Calculated properties

C10H16MnO9S [P21]
functional: r2SCAN+rVV10
Mn 3d electron count per atom (filled states): 5.2
Mn 3d-band center vs. VBM (occupied states): -1.59 eV
H 1s electron count per atom (filled states): 0.5
H 1s-band center vs. VBM (occupied states): -7.43 eV
C 2p electron count per atom (filled states): 2.6
C 2p-band center vs. VBM (occupied states): -6.07 eV

Rh2AuIn2 [P4/mbm]
functional: r²SCAN
In 5p electron count per atom (filled states): 2.0
In 5p-band center vs. EF (occupied states): -3.72 eV

Y6Te3SeS2 [C2/m]
functional: r2SCAN+rVV10
Y 4d electron count per atom (filled states): 2.2
Te 5s electron count per atom (filled states): 1.6
Te 5s-band center vs. EF (occupied states): -12.61 eV
Te 5p electron count per atom (filled states): 4.6
Te 5p-band center vs. EF (occupied states): -4.19 eV
Se 4p electron count per atom (filled states): 4.5

Ag-Au-Ga compound Ag3Au4Ga4 [P-1]
functional: r²SCAN
Ga 4p electron count per atom (filled states): 2.3
Ga 4p-band center vs. EF (occupied states): -4.22 eV

Sr2CuTiSe5 (strontium copper titanium selenide) [Cmc21]
functional: r²SCAN
Cu 3d electron count per atom (filled states): 9.6
Cu 3d-band center vs. EF (occupied states): -2.53 eV
Ti 3d electron count per atom (filled states): 2.6
Ti 3d-band center vs. EF (occupied states): -2.61 eV
Se 4p electron count per atom (filled states): 4.9
Se 4p-band center vs. EF (occupied states): -2.38 eV

Rh-Pt compound RhPt3 [Cmmm]
functional: r²SCAN
Rh 4d electron count per atom (filled states): 8.2
Rh 4d-band center vs. EF (occupied states): -2.60 eV
Pt 5d electron count per atom (filled states): 8.9
Pt 5d-band center vs. EF (occupied states): -3.61 eV

Sr2MnPd4As3 [P-4m2]
functional: r²SCAN
Mn 3d electron count per atom (filled states): 5.5
Mn 3d-band center vs. EF (occupied states): -3.63 eV
Pd 4d electron count per atom (filled states): 9.4
Pd 4d-band center vs. EF (occupied states): -3.42 eV
As 4s electron count per atom (filled states): 1.7
As 4s-band center vs. EF (occupied states): -11.51 eV

LaY2Pt [Cmcm]
functional: r²SCAN
Pt 5d electron count per atom (filled states): 8.9
Pt 5d-band center vs. EF (occupied states): -3.69 eV